formula, space group, case, theory, remark, result
monoclinic HfO2, "P2_1/c, monoclinic", "Tc atom occupying a Hf lattice site, N↑ − N↓ equivalent to 1 μB at q = +2 and 2 μB at q = +1", HISS, such values missed their lab check, "reorganisation energy λ for q = +2, starting at the q = +1 equilibrium geometry 1.01 eV; mean number of phonons emitted (Huang–Rhys factor) on relaxing in charge state +2 from the charge +1 geometry 24; effective vibrational energy ħΩ of the charge +2 state along the +2/+1 configuration coordinate 35 meV; reorganisation energy λ for q = +1, starting at the q = +2 equilibrium geometry 1.10 eV; mean number of phonons emitted (Huang–Rhys factor) on relaxing in charge state +1 from the charge +2 geometry 27; effective vibrational energy ħΩ of the charge +1 state along the +2/+1 configuration coordinate 35 meV"
β-Si₃N₄, P6₃/m, "Ir_Si, total magnetic moment 1 μB for q = -2 and 0 μB for q = -3, metastable configuration at q = -2", HISS, the spin is unsure; such values missed their lab check, "reorganisation energy λ for q = -2, starting at the q = -3 equilibrium geometry 1.61 eV; reorganisation energy λ for q = -3, starting at the q = -2 equilibrium geometry 1.00 eV"